Sr3Ca3SnS8 (space group No. 166), +3% uniaxial strain parallel to [11-20] | DFT-PBEsol | energy relative to the unstrained cell: 4.777 meV/atom | uniaxial stress, positive in tension: 1.988 GPa
TaMoW2 (space group Fm-3m) | DFT-r2SCAN (remark: doubtful) | density of states within about 0.2 eV of the Fermi level: 0.365 states/eV per atom
In3Al2GaP6 (space group No. 12) | MS-B86bl | density of states within about 0.4 eV of the Fermi level: 0.435 states/eV per atom | energy of mixing from InAlP2 and InGaP2 in the R-3m structure: -0.374 meV/atom
Cu2HgSnS2TeSe (space group Cm) | MACE-MPA-0 (machine-learned potential) | shear modulus (Hill average): 16.14 GPa | Young's modulus (Hill average): 43.61 GPa | highest zone-centre vibration of the computed cell: 268.6 cm⁻¹ | energy of mixing from Cu2HgSnS2Se2 and Cu2HgSnS2Te2 in the Fmm2 structure: 2.922 meV/atom | Poisson's ratio (Hill average): 0.351 | longitudinal speed of sound in a polycrystal: 3.441 km/s
NaAlTe2 (space group No. 115) | DFT-r2SCAN | hole mass (harmonic mean over directions): 0.883 m_e
TiGe (space group No. 62), at the lattice parameters of TiSi | DFT-r2SCAN | mean distance to the nearest neighbour: 2.501 Å | mean distance from the Ge site to its 9 nearest neighbours: 2.587 Å
LiB (space group No. 194) | DFT-HSE06 | lowest optical phonon at the zone centre (negative if imaginary): 101.3 cm⁻¹
K2YScTe4 (space group No. 10) | PET-MAD-S 1.6+D3(BJ) (machine-learned potential) | bulk modulus: 33 GPa
KRhSe2 (space group No. 160) | DFT-PBEsol | volume: 22.4 Å³/atom
Cd4ZnSeTe4 (space group No. 119) | DFT-PBEsol (remark: doubtful) | mean electronic relative permittivity: 9.027 | long-wavelength refractive index (mean over directions): 3.005
AlB2-type ScB2 | DFT-PBEsol | density of states within about 0.4 eV of the Fermi level: 0.292 states/eV per atom
MnHfO3 (space group No. 148) | DFT-HSE06 | lowest optical phonon at the zone centre (negative if imaginary): 117.7 cm⁻¹